Computed values

When gaseous AsI (name: arsenic monoiodide) is calculated with B2GP-PLYP-D3(BJ)//ωB97X-D3(BJ) (remark: not checked against measurements), the vertical ionisation energy (VIE) is 8.37 eV, the adiabatic ionisation energy is 8.35 eV and the EA (adiabatic) is 1.43 eV.
When gaseous SbH2(OEt) (name: ethoxodihydridoantimony) is calculated with CCSD(T)//ωB97X-D3(BJ) (remark: not checked against measurements), the vertical ionisation energy (VIE) is 9.73 eV, the adiabatic ionisation energy is 8.92 eV, the EA (adiabatic) is 0.03 eV and the VDE of the anion is 1.43 eV.
When gaseous SbH2(NH2) (name: amidodihydridoantimony) is calculated with B2GP-PLYP-D3(BJ)//ωB97X-D3(BJ) (remark: not checked against measurements), the vertical ionisation energy (VIE) is 9.53 eV and the adiabatic ionisation energy is 8.51 eV.
We ran r2SCAN-D4//ωB97X-D3(BJ) on gaseous Ti(C5Me5)(OMe) (name: methoxo(pentamethylcyclopentadienyl)titanium) (remark: not checked against measurements) and found that its vertical ionisation energy (VIE) is 5.57 eV, its adiabatic ionisation energy is 5.48 eV and its VEA is 0.08 eV.